{"compound": "a 5-layer stack of MoS2 in AbA BcB CbC BcB AbA stacking", "system": "sites lettered from the bottom, anions in capitals", "method": "rev-vdW-DF2 with spin-orbit coupling", "remark": "not checked against measurements", "ΔV (electrostatic potential averaged over atomic sites, layer 2 − layer 1, counted from the bottom) [mV]": -53.0, "ΔV (electrostatic potential averaged over atomic sites, layer 3 − layer 2, counted from the bottom) [mV]": -1.5, "ΔV (electrostatic potential averaged over atomic sites, layer 4 − layer 3, counted from the bottom) [mV]": 1.5, "ΔV (electrostatic potential averaged over atomic sites, layer 5 − layer 4, counted from the bottom) [mV]": 53.0}
{"compound": "4-layer-thick WS₂ nanosheet with an AbA BcB CaC AcA stacking pattern", "system": "bottom-up stacking notation, uppercase anions", "method": "DFT-LDA", "remark": "not checked against measurements", "ΔV (electrostatic potential averaged over atomic sites, layer 2 − layer 1, counted from the bottom) [mV]": -66.8, "ΔV (electrostatic potential averaged over atomic sites, layer 3 − layer 2, counted from the bottom) [mV]": -79.1, "ΔV (electrostatic potential averaged over atomic sites, layer 4 − layer 3, counted from the bottom) [mV]": -13.1}
{"compound": "5-layer stack of WSe2 in AbA BcB AbA BcB CbC stacking", "system": "bottom-up stacking notation, uppercase anions", "method": "optB86b-vdW", "remark": "not checked against measurements", "ΔV (electrostatic potential averaged over atomic sites, layer 2 − layer 1, counted from the bottom) [mV]": -39.2, "ΔV (electrostatic potential averaged over atomic sites, layer 3 − layer 2, counted from the bottom) [mV]": 47.6, "ΔV (electrostatic potential averaged over atomic sites, layer 4 − layer 3, counted from the bottom) [mV]": -48.8, "ΔV (electrostatic potential averaged over atomic sites, layer 5 − layer 4, counted from the bottom) [mV]": -9.8}
{"compound": "3-layer stack of BN in Ab Ba Ab stacking", "system": "bottom-up stacking notation, uppercase anions", "method": "rev-vdW-DF2 with spin-orbit coupling", "remark": "not checked against measurements", "ΔV (electrostatic potential averaged over atomic sites, layer 2 − layer 1, counted from the bottom) [mV]": 26.9, "ΔV (electrostatic potential averaged over atomic sites, layer 3 − layer 2, counted from the bottom) [mV]": -26.9}